Relaxed structures from a DFT study of a free-standing 0.97 nm diameter [100] nanowire of Mo3Al (Pm-3n); 24 atoms per repeat

They can include metastable forms, forms that only their symmetry keeps from distorting, and reference structures, such as a clean host or a free molecule. Many lattices were held, and may come from another functional.

A wire (6 Al and 18 Mo atoms), relaxed in PBEsol:
24
Lattice="4.9501 0 0 0 20.9 0 0 -10.45 18.0999" pbc="T F F"
Mo 0.015 6.419 5.503
Al 2.486 6.38 6.463
Al 2.397 1.587 6.62
Mo 1.116 8.629 6.598
Mo 1.217 4.026 6.721
Mo 3.663 4.004 6.741
Mo 3.733 8.668 6.709
Mo 4.834 1.779 7.769
Mo 4.943 6.431 7.821
Al 4.913 4.072 9.049
Mo 2.481 7.795 9.049
Al 0.004 9.002 9.043
Mo 3.039 0.502 9.053
Mo 2.434 2.781 9.055
Mo 2.443 5.331 9.051
Mo 4.844 1.785 10.341
Mo 4.94 6.435 10.278
Mo 1.211 4.015 11.374
Mo 3.657 4.022 11.362
Mo 1.197 8.672 11.384
Al 2.414 1.593 11.491
Mo 3.816 8.641 11.487
Al 2.46 6.385 11.643
Mo 4.929 6.445 12.595

A wire (6 Al and 18 Mo atoms), relaxed in PBEsol:
24
Lattice="4.9501 0 0 0 20.9 0 0 -10.45 18.0999" pbc="T F F"
Mo 0 6.367 5.508
Al 2.475 6.404 6.452
Al 2.475 1.633 6.619
Mo 1.251 4.035 6.735
Mo 3.7 4.035 6.735
Mo 1.15 8.67 6.656
Mo 3.8 8.67 6.656
Mo 0 6.436 7.823
Mo 0 1.669 7.87
Mo 2.475 0.528 9.05
Mo 2.475 2.833 9.05
Al 0 4.053 9.05
Mo 2.475 7.798 9.05
Al 0 9.001 9.05
Mo 2.475 5.345 9.05
Mo 0 1.669 10.23
Mo 0 6.436 10.277
Mo 1.251 4.035 11.365
Mo 3.7 4.035 11.365
Mo 1.15 8.67 11.444
Mo 3.8 8.67 11.444
Al 2.475 1.633 11.481
Al 2.475 6.404 11.648
Mo 0 6.367 12.592

A wire (6 Al and 18 Mo atoms), relaxed in r2SCAN:
24
Lattice="4.9501 0 0 0 20.9 0 0 -10.45 18.0999" pbc="T F F"
Mo 0.013 6.39 5.472
Al 2.486 6.402 6.449
Al 2.404 1.564 6.612
Mo 1.08 8.653 6.552
Mo 1.227 4.015 6.71
Mo 3.664 3.997 6.721
Mo 3.725 8.714 6.704
Mo 4.84 1.741 7.762
Mo 4.945 6.443 7.804
Mo 3.022 0.466 9.05
Al 4.916 4.065 9.049
Al 0.002 9.011 9.042
Mo 2.447 2.768 9.054
Mo 2.444 5.342 9.051
Mo 2.479 7.824 9.051
Mo 4.849 1.75 10.347
Mo 4.94 6.448 10.295
Mo 1.217 4.006 11.389
Mo 3.652 4.017 11.38
Mo 1.191 8.719 11.389
Al 2.416 1.57 11.497
Mo 3.84 8.669 11.532
Al 2.458 6.408 11.661
Mo 4.928 6.418 12.625

A wire (6 Al and 18 Mo atoms, net moment 3.5 μB), relaxed in r2SCAN:
24
Lattice="4.9501 0 0 0 20.9 0 0 -10.45 18.0999" pbc="T F F"
Mo 0.025 6.309 5.473
Al 2.494 6.414 6.462
Mo 1.083 8.667 6.539
Al 2.403 1.568 6.615
Mo 1.217 4.02 6.715
Mo 3.664 4.001 6.722
Mo 3.741 8.729 6.702
Mo 4.841 1.747 7.761
Mo 0 6.446 7.799
Mo 2.446 5.344 9.049
Mo 2.508 7.827 9.044
Al 0.071 9 9.041
Mo 3.02 0.476 9.063
Mo 2.449 2.776 9.056
Al 4.914 4.077 9.053
Mo 4.948 6.453 10.294
Mo 4.84 1.753 10.357
Mo 1.216 4.029 11.391
Mo 3.663 4.012 11.385
Mo 3.742 8.737 11.383
Al 2.401 1.579 11.503
Mo 1.086 8.68 11.54
Al 2.491 6.425 11.632
Mo 0.021 6.33 12.62
